DFT results

formula  space group  functional  R at λ = 450 nm [%]  R at λ = 550 nm [%]  R at λ = 633 nm [%]  R at λ = 650 nm [%]
V3CrMn2  P4/mmm, no. 123  r2SCAN  53  49  48  48
Sr2LaAu2  P4/mbm, no. 127  r2SCAN  58  60  60  60
YMg2P2  P-3m1  r2SCAN  31  20  16  16
Ca2ZnAl2  C2/m, no. 12  r2SCAN  54  59  61  61
ScTa5C5  C2/m, no. 12  r2SCAN  47  48  46  46
Y3PtZn3Ge2  P-62m, no. 189  r2SCAN  47  47  48  47
La3CuGa3Ge2  P-62m, no. 189  r2SCAN  55  62  59  57
Mg4AgAu5  P4/mmm, no. 123  r2SCAN  84  85  85  86
B2 NiAl  Pm-3m, no. 221  r2SCAN  51  35  30  31
SrSc4Ag5  P4/mmm, no. 123  r2SCAN  37  39  46  47
Nb3CSe3  P2_1/m, no. 11  r2SCAN  37  47  51  51
CaIr2Ge2  I4/mmm  r2SCAN  35  44  45  47